Simulation summary

crystal & space group & method & remark & result \\
\hline
Ti$_2$AlC & #166 & GGA-PBEsol & - & mean atomic volume 14 Å³/atom \\
HfZrTa$_2$Si$_2$ & #107 & TM & - & mean atomic volume 18 Å³/atom \\
RuNi$_3$Al$_4$ & #123 & GGA-PBEsol & without LO-TO splitting & maximum zone-center phonon frequency (no LO-TO splitting) 389 cm⁻¹ \\
TaInS2 & P-6m2 & r²SCAN & doubtful: two programs disagree under PBEsol & intrinsic resistivity at 300 K 44 uOhm cm \\